DFT results

Compound; Space group; Functional; Result
CaRh6SiAs3; P-6m2; DFT (r2SCAN); states at the Fermi level 0.43 per eV per atom
Sc2SbO; Pmmn; DFT (r2SCAN); "electrons per atom (filled shells, Sc 3d) 1.7; band centre from the Fermi level (filled shells, Sc 3d) -3.40 eV; electrons per atom (filled shells, Sb 5s) 1.6; band centre from the Fermi level (filled shells, Sb 5s) -10.24 eV; electrons per atom (filled shells, Sb 5p) 4.0; band centre from the Fermi level (filled shells, Sb 5p) -3.21 eV"
tetragonal LaFe₄Sn₆; I4̄2m; DFT (r2SCAN); states at the Fermi level 0.40 per eV per atom
orthorhombic Mg₁₄GaSn; Amm2; DFT (r2SCAN); states at the Fermi level 0.38 per eV per atom
C24H20FeN10O2; P-1; hybrid DFT (HSE06); calculated band gap 1.91 eV
rhombohedral CuMn₄PaS₈; R3m; DFT (r2SCAN); states at Fermi level with spin-orbit coupling 0.36 per eV per atom
orthorhombic PbH₄Se; Cmcm; hybrid DFT (HSE06); "calculated least direct gap 2.90 eV; calculated band gap with spin-orbit coupling 2.20 eV; calculated least direct gap with spin-orbit coupling 2.33 eV"
Ca2EuAsCl3; P4/mmm; r²SCAN+rVV10; magnetisation 0.42 T